- orthorhombic Ti3MoSi3Ge (space group Pmm2, orthorhombic): r2SCAN meta-GGA (remark: doubtful: it includes the strain energy of another functional's geometry) formation energy from the elements -0.38 eV per atom
- hexagonal Ag9InBi2 (space group P-6m2, hexagonal): PET-OMAD-S (machine-learned potential) formation energy from the elements 0.14 eV per atom
- orthorhombic CsPbCl3 (cesium lead chloride) (space group Amm2, orthorhombic): DFT (PBE) formation energy from the elements -1.58 eV per atom
- hexagonal Fe2SnSi (space group P-6m2, hexagonal): DFT-LDA (remark: doubtful: it includes the strain energy of another functional's geometry) formation energy from the elements -0.26 eV per atom